First-principles data

Crystal & Space group & Functional & Result \\
\hline
trigonal K2SeF6 & P-3m1 & r2SCAN & first-neighbor distance r(Se–F) 1.95 angstrom; first-neighbor distance r(K–F) 2.80 angstrom \\
orthorhombic Pb2YInS5 & Cmc21 & r2SCAN+rVV10 & first-neighbor distance r(In–S) 2.40 angstrom; first-neighbor distance r(Y–S) 2.69 angstrom; first-neighbor distance r(Pb–S) 2.84 angstrom \\
orthorhombic La2MnNiSi4 & Amm2 & r2SCAN & first-neighbor distance r(Ni–Si) 2.40 angstrom; dNN(Si–Si) 2.40 angstrom; first-neighbor distance r(Mn–Si) 2.41 angstrom; first-neighbor distance r(La–Si) 3.18 angstrom \\
orthorhombic CeAm2P3 & Immm & r2SCAN+rVV10 & first-neighbor distance r(Ce–P) 2.87 angstrom; first-neighbor distance r(Am–P) 2.89 angstrom \\
rhombohedral K2HgZnBr6 & R3 & r2SCAN+rVV10 & first-neighbor distance r(Zn–Br) 2.35 angstrom; first-neighbor distance r(Hg–Br) 2.57 angstrom; first-neighbor distance r(K–Br) 3.23 angstrom \\
tetragonal CaPd2Ga2 & I4/mmm & r2SCAN & first-neighbor distance r(Pd–Ga) 2.51 angstrom; first-neighbor distance r(Ca–Ga) 3.23 angstrom \\
monoclinic LaSiF7 & P21/m & r2SCAN & first-neighbor distance r(Si–F) 1.68 angstrom; first-neighbor distance r(La–F) 2.35 angstrom \\
cubic La4MgIr & F-43m & r2SCAN & first-neighbor distance r(La–Ir) 2.95 angstrom; dNN(Mg–Mg) 3.17 angstrom; first-neighbor distance r(La–Mg) 3.52 angstrom \\
orthorhombic La2In5Ge & Pbam & r2SCAN & first-neighbor distance r(La–Ge) 3.16 angstrom; dNN(In–In) 3.26 angstrom \\
K4Ti2(O2)2F8·H2O & C2/c & r2SCAN & first-neighbor distance r(O–H) 0.97 angstrom; dNN(O–O) 1.45 angstrom; first-neighbor distance r(H–F) 1.86 angstrom; first-neighbor distance r(Ti–F) 1.88 angstrom; first-neighbor distance r(K–F) 2.58 angstrom \\
cubic Ba2BiAlO6 & Fm-3m & r2SCAN & first-neighbor distance r(Al–O) 1.95 angstrom; first-neighbor distance r(Bi–O) 2.11 angstrom; first-neighbor distance r(Ba–O) 2.87 angstrom \\
monoclinic Li4Ni3Sb(PO4)4 & Pm & r2SCAN+U & first-neighbor distance r(P–O) 1.51 angstrom; first-neighbor distance r(Ni–O) 1.97 angstrom; first-neighbor distance r(Li–O) 2.03 angstrom; first-neighbor distance r(Sb–O) 2.16 angstrom \\
rhombohedral Ba3Rh7Zn2 & R-3m & r2SCAN & first-neighbor distance r(Rh–Zn) 2.58 angstrom; dNN(Rh–Rh) 2.73 angstrom; first-neighbor distance r(Ba–Rh) 3.17 angstrom; first-neighbor distance r(Ba–Zn) 3.23 angstrom \\
orthorhombic La7Pt2Te2 & Imm2 & r2SCAN & first-neighbor distance r(La–Pt) 2.99 angstrom; first-neighbor distance r(La–Te) 3.34 angstrom \\
monoclinic Rb6Br5 & C2/m & r2SCAN+rVV10 & first-neighbor distance r(Rb–Br) 3.43 angstrom \\
orthorhombic Ru2ZnSi & Cmcm & r2SCAN & first-neighbor distance r(Ru–Si) 2.47 angstrom; first-neighbor distance r(Ru–Zn) 2.56 angstrom \\
triclinic Bi4CoFe3O8(AsO4)4 & P-1 & r2SCAN+U & first-neighbor distance r(As–O) 1.66 angstrom; first-neighbor distance r(Co–O) 1.74 angstrom; first-neighbor distance r(Fe–O) 1.96 angstrom; first-neighbor distance r(Bi–O) 2.15 angstrom \\
monoclinic NaLaSn2Se4 & P2/m & r2SCAN+rVV10 & first-neighbor distance r(La–Se) 2.97 angstrom; first-neighbor distance r(Na–Se) 2.99 angstrom; first-neighbor distance r(Sn–Se) 3.01 angstrom \\
monoclinic TbBr2Cl & C2/m & r2SCAN+rVV10 & first-neighbor distance r(Tb–Cl) 2.65 angstrom; first-neighbor distance r(Tb–Br) 2.80 angstrom \\
tetragonal BaAg2Ga2 & P4/nmm & r2SCAN & first-neighbor distance r(Ag–Ga) 2.66 angstrom; first-neighbor distance r(Ba–Ga) 3.52 angstrom \\
tetragonal Fe4Au & I4/m & r2SCAN & dNN(Fe–Fe) 2.50 angstrom; first-neighbor distance r(Fe–Au) 2.66 angstrom \\
monoclinic Co2Ni5Pd2 & C2/m & r2SCAN & dNN(Ni–Ni) 2.43 angstrom; first-neighbor distance r(Co–Ni) 2.47 angstrom; first-neighbor distance r(Ni–Pd) 2.51 angstrom \\
Hf6Al2N & Fm-3m & r2SCAN & first-neighbor distance r(Hf–N) 2.23 angstrom; first-neighbor distance r(Hf–Al) 3.09 angstrom \\
SrMg2Ag2 & I4/mmm & r2SCAN & dNN(Ag–Ag) 2.80 angstrom; first-neighbor distance r(Mg–Ag) 2.83 angstrom; first-neighbor distance r(Sr–Ag) 3.44 angstrom \\
tetragonal ZrNi2Ga5 & I4/mmm & r2SCAN & first-neighbor distance r(Ni–Ga) 2.39 angstrom; first-neighbor distance r(Zr–Ga) 2.82 angstrom \\
C6H3CsN2O6 & P-1 & r2SCAN+rVV10 & first-neighbor distance r(O–H) 0.99 angstrom; first-neighbor distance r(C–H) 1.08 angstrom; first-neighbor distance r(O–N) 1.24 angstrom; first-neighbor distance r(C–O) 1.25 angstrom; dNN(C–C) 1.37 angstrom; first-neighbor distance r(Cs–O) 2.94 angstrom \\
monoclinic Ca3Zr2NbN6 & C2/m & r2SCAN & first-neighbor distance r(Nb–N) 2.18 angstrom; first-neighbor distance r(Zr–N) 2.25 angstrom; first-neighbor distance r(Ca–N) 2.45 angstrom \\
V8Ga2C3N3 & P-3m1 & r2SCAN & first-neighbor distance r(V–C) 1.98 angstrom; first-neighbor distance r(V–N) 2.01 angstrom; first-neighbor distance r(V–Ga) 2.70 angstrom \\
trigonal CsRbB2Br8 & P-3 & r2SCAN+rVV10 & first-neighbor distance r(B–Br) 2.02 angstrom; first-neighbor distance r(Rb–Br) 3.42 angstrom; first-neighbor distance r(Cs–Br) 3.83 angstrom \\
orthorhombic Ca2Pd2Cu & Immm & r2SCAN & first-neighbor distance r(Pd–Cu) 2.56 angstrom; first-neighbor distance r(Ca–Pd) 2.96 angstrom \\
orthorhombic Ni4Sb & Imma & r2SCAN & dNN(Ni–Ni) 2.35 angstrom; first-neighbor distance r(Ni–Sb) 2.56 angstrom \\
rhombohedral CaUP2 & R-3m & r2SCAN & first-neighbor distance r(U–P) 2.81 angstrom; first-neighbor distance r(Ca–P) 2.97 angstrom \\